According to DFT-r2SCAN, the Mg1 S2 Te1 Zn2(100) surface (space group Imm2) (6.0 Å film) has an electron affinity (EA) of 3.31 eV.
According to DFT-PBEsol, the Hg1 S3 Te1 Zn3(11-20) surface (space group P3m1) (4.0 Å film) has an electron affinity (EA) of 3.56 eV.
At the DFT-HSE06 level, the Al1 In3 N5 Sc1(100) surface (space group Imm2) (3.4 Å film) shows an electron affinity (EA) of 3.10 eV.
According to r2SCAN+D3(BJ), the (001) surface of BaSnS3 (space group Pnma) (14.5 Å film) has an electron affinity (EA) of 3.64 eV.
At the DFT-PBEsol level, a nanosheet of chromium triiodide shows an electron affinity (EA) of 4.36 eV.
At the DFT-HSE06 level, a neutral Ra vacancy in a sheet of RaGa2Br6 (36-atom cell) shows an electron affinity (EA) of 6.33 eV.
According to DFT-PBEsol, the Ca4 In1 Sb1(101) surface (space group P4/mmm) (17.2 Å film) has an electron affinity (EA) of 1.11 eV.
At the DFT-HSE06 level, the Al3 As2 Ga1 P2(11-20) surface (space group P3m1) (3.9 Å film) shows an electron affinity (EA) of 3.48 eV.
At the HLE16 level, the Ba2 H3 I1(11-20) surface (space group P-3m1) (11.1 Å film) shows an electron affinity (EA) of 1.38 eV.
At the HSE03 level, a Vac(O)^{0} center in a sheet of Cl2 O4 Sr1 (28-atom cell) (remark: doubtful) shows an electron affinity (EA) of 1.61 eV.
According to HSEsol, a sheet of WMoS4 (space group Cmm2) (2 layers) has an electron affinity (EA) of 4.11 eV.
At the DFT (LDA) level, the (10-10) surface of InGa3Al2N6 (space group P31m) (4.8 Å film) shows an electron affinity (EA) of 4.60 eV.
At the DFT (LDA) level, the (110) surface of NaO2Cl (space group C2/c) (12.9 Å film) shows an electron affinity (EA) of 2.49 eV.
According to DFT-HSE06, the (100) surface of TiNbO4 (space group Pmma) (7.8 Å film) (remark: doubtful) has an electron affinity (EA) of 3.58 eV.
At the DFT-HSE06 level, the Cd1 Pb4 S5(001) surface (space group I4/m) (8.8 Å film) shows an electron affinity (EA) of 3.13 eV.
At the rVV10 level, a nanosheet of F2 O6 P2 Zr1 (space group P-3m1) (2 layers) shows an electron affinity (EA) of 3.93 eV.
According to WC, the Cu2 S2 Se1 Sn1(110) surface (space group Cmc21) (5.8 Å film) has an electron affinity (EA) of 4.36 eV.
According to DFT-HSE06, the (010) surface of InBiS2 (space group P21/m) (11.1 Å film) has an electron affinity (EA) of 4.52 eV.
According to DFT-HSE06, the Bi1 Ga1 O6 Te1(11-20) surface (space group P312) (5.2 Å film) has an electron affinity (EA) of 4.32 eV.
According to DFT-PBEsol, the (100) surface of InAl4Sb5 (space group I-4) (4.9 Å film) has an electron affinity (EA) of 4.45 eV.
At the DFT-r2SCAN level, a (010)-oriented film of Ni1 Rb2 S2 (about 11 Å thick (on the ordered crystal's own axes), with Te for the outermost S) shows an electron affinity (EA) of 3.82 eV.
According to DFT-HSE06, the (001) surface of LaTiO3 (space group C2/m) (5.8 Å film) has an electron affinity (EA) of 2.37 eV.
At the DFT-PBEsol level, a Sb(P) center (site 2 of 5) in a sheet of As1 P5 (1 in 25) (remark: doubtful) shows an electron affinity (EA) of 4.19 eV.
According to HSE06+D3(BJ), a sheet of BaBi2F12 (space group P-1) (2 layers) has an electron affinity (EA) of 7.27 eV.